First-principles data

Formula	Space group	System	Theory	Remark	Highest phonon wavenumber at q = 0 (without LO–TO splitting) [1/cm]
InGa3Sb4	P3m1	-	DFT (PBEsol)	without LO-TO splitting	210
hexagonal Hf6PtAl2	P-62m	P = 4 GPa	r2SCAN meta-GGA	without LO-TO splitting	333
rhombohedral NaLuBi2O6	R3	-	DFT (PBEsol)	without LO-TO splitting	527
β-molybdenum monoboride	Cmcm	-	rev-vdW-DF2	without LO-TO splitting	669
monoclinic Cs2Al2P2S	C2/m	(001)-plane biaxial strain: -1%	PET-OMat-S (machine-learned potential)	without LO-TO splitting	430
Cd3ZnSe4	Amm2	-	PET-OMat-S (machine-learned potential)	without LO-TO splitting	183
Na2HgSiSe4	I-42m	-	HISS	without LO-TO splitting	427
cubic Ba2AgAs	Fm-3m	-	PET-MAD-S 1.6 (machine-learned potential)	without LO-TO splitting	97
tetragonal ordered Mg0.2Zn0.8Se	I-4m2	biaxially strained by -4.5% in the (001) plane, cell otherwise fixed	r2SCAN meta-GGA	without LO-TO splitting	385
orthorhombic Rb2AuCl	Cmcm	-	PET-MAD-S 1.6 (machine-learned potential)	without LO-TO splitting	153
tetragonal LaRu2In2C	P4/mmm	-	DFT (PBEsol)	without LO-TO splitting	386
trigonal LiRuF6	P312	-	r2SCAN meta-GGA	without LO-TO splitting	655
CaCe2ZrO6	R-3	-	MACE-MPA-0 (machine-learned potential)	without LO-TO splitting	559
L12 Mn3Ge	-	+1.2% uniaxial strain parallel to [001]	HSE06 hybrid DFT	doubtful; without LO-TO splitting	225
rhombohedral Al4NP3	R3m	-	HSE06 hybrid DFT	without LO-TO splitting	710
CaCo2SiSb	I4mm	+2.4% biaxial strain in the (001) plane, other dimensions held	HSE06 hybrid DFT	without LO-TO splitting	356
rhombohedral SrClBr	R-3m	-	SevenNet-0 (machine-learned potential)	without LO-TO splitting	160
NiGaAl	F-43m	on the lattice of CuGaAl	r2SCAN meta-GGA	without LO-TO splitting	261
rhombohedral ordered InAs0.8Sb0.2	R3m	-	SevenNet-0 (machine-learned potential)	without LO-TO splitting	193
orthorhombic Ca2MgPd2	Immm	-	PET-OMAD-S (machine-learned potential)	without LO-TO splitting	287
cubic TiIrZnAl	F-43m	-	DFT (PBEsol)	without LO-TO splitting	296
Ba2ScBiO6	R-3	-2% biaxial strain in the (0001) plane	SevenNet-0 (machine-learned potential)	without LO-TO splitting	681
1T-ZrTe2	P-3m1	+2% uniaxial strain along [11-20]	BEEF-vdW	without LO-TO splitting	200
tetragonal Rb2NiBr5	I4mm	fixed Cs2NiBr5 cell	r2SCAN meta-GGA	without LO-TO splitting	270
cubic FrCsPb2F6	Fm-3m	-	B3LYP	without LO-TO splitting	404
tetragonal FeIr2Rh	I-4m2	P = 4 GPa	SevenNet-l3i5 (machine-learned potential)	without LO-TO splitting	184
trigonal Al2B	P-3m1	-	DFT (PBEsol)	without LO-TO splitting	1037
tetragonal La2MgZnN	P4/mmm	P = 1.5 GPa	HISS	without LO-TO splitting	536
trigonal RbCaSbBr6	P312	-	MACE-MPA-0+D3(BJ) (machine-learned potential)	without LO-TO splitting	207
Al2Sn2Se3S	Fmm2	-3% uniaxial strain along [010]	DFT (PBEsol)	without LO-TO splitting	439
orthorhombic Sc3TaN4	Cmmm	-	PET-OMAD-S (machine-learned potential)	without LO-TO splitting	621
orthorhombic MgRuGa	Pmmm	(100)-plane biaxial strain: +1.6%	HISS	without LO-TO splitting	295